crystal & case & theory & Bader charge of Nb [e] & Hirshfeld spin population of Nb, N↑ − N↓ [μB] & N↑ − N↓ [μB] & distance of closest approach between Nb and O atoms [Å] & distance of closest approach between Nb and S atoms [Å] & distance of closest approach between Nb and Mo atoms [Å] \\
\hline
one Nb atom on free-standing monolayer 1H-MoS2 with O in place of both S atoms of one column & where it lands & r2SCAN+rVV10 & 1.37 & 1.30 & 1 & 1.85 & 2.45 & 2.59 \\